According to DFT-HSE06, IrCrHf2 (P4/mmm) has a net magnetic moment μ of 0.24 Bohr magnetons per atom.

At the DFT-PBEsol level, ZrNbW4Cr2N4 (I4mm) (+2.4% uniaxial strain along [001], other dimensions held) shows a N(E) within ~0.4 eV of EF of 0.371 states/eV per atom and an axial stress under uniaxial loading (tensile positive) of 11.83 GPa.

According to SevenNet-0 (machine-learned potential), Ti2MgC (R3m) has a formation enthalpy of -0.53 eV atom⁻¹.

At the DFT-HSE06 level, Hg2Cd6S7Se (P3m1) (+2% biaxial strain in the (11-20) plane) shows a theoretical energy gap of 1.13 eV.

At the MS1 level, BiSbO2Se (Cmmm) (-1.5% biaxial strain in the (001) plane) shows a volume per atom of 17.5 Å3/atom.

At the r2SCAN-L level, In5IrYb (P4/mmm) shows a formation enthalpy of -0.41 eV atom⁻¹.

According to DFT (LDA), ordered Ta2.5Nb2.5Mn (Pmmm) (remark: doubtful: it includes the strain energy of another functional's geometry) has a formation enthalpy of 0.01 eV atom⁻¹.

According to DFT-r2SCAN, NiCoRuV (Pmmm) (constrained to the VRuCoPt lattice) (remark: doubtful) has a N(E) within ~0.2 eV of EF of 0.616 states/eV per atom, a Fermi velocity averaged over the Fermi surface of 3.551 10⁵ m/s, a spin polarization ratio near the Fermi energy of -49.51 %, a G_VRH of 92.34 GPa, a VRH Young's modulus of 228.9 GPa and a largest single-site spin moment (m_max) of 1.832 Bohr magnetons.

According to DSH, CsLiZrF6 (P312) (+1.5% biaxial strain in the (0001) plane) has a theoretical energy gap of 13.10 eV.

At the DFT-PBEsol level, Ba2Ir3O8 (C2/m) shows a formation enthalpy of -1.50 eV atom⁻¹.

According to SG4, CuPtRhTi (Pmmm) has a formation enthalpy of -0.67 eV atom⁻¹.

At the DFT (LDA) level, Ir7Cu (Fm-3m) (-3% biaxial strain in (001), no Poisson relaxation) shows a theoretical energy gap of 0.00 eV.